First-principles data

ordered In0.8Ga0.2Sb (R3m), at 3 GPa | DFT-PBE | calculated VBM–CBM gap 0.0 eV [experiment: In0.8Ga0.2Sb (alloy, F-43m) at ambient pressure: band gap = 0.23 eV (polycrystal, 300 K, electrical and optical)]
ordered W0.75Mo0.25Se2 (Pmm2), +3% uniaxial strain along [010] | HSE06@PBE | calculated VBM–CBM gap 1.4 eV
α-quartz SiO2 (P3221), -1% biaxial strain in the (0001) plane | HSE06@PBE | calculated VBM–CBM gap 7.6 eV [experiment: unstrained SiO2 (quartz, P3121): band gap = 9.0 eV (approximate)]
GeSn2N4 (P2_1/m) | r²SCAN+D3(BJ) | calculated VBM–CBM gap 1.0 eV
scandium tantalate (Cmc2_1) | DFT (LDA) | calculated VBM–CBM gap 3.4 eV
HfNb3Si4 (Pm), +1.2% uniaxial strain along [100] | DFT-PBEsol | calculated VBM–CBM gap 0.0 eV
rutile stannic oxide, +2% uniaxial strain along [001], other dimensions held | HSE06@PBE | calculated VBM–CBM gap 2.4 eV [experiment: unstrained SnO2 (P42/mnm): band gap = 3.5 eV (approximate)]
Zn2NiO3 (P-3m1), -3% biaxial strain in the (0001) plane | hybrid DFT (HSE06) | calculated VBM–CBM gap 2.9 eV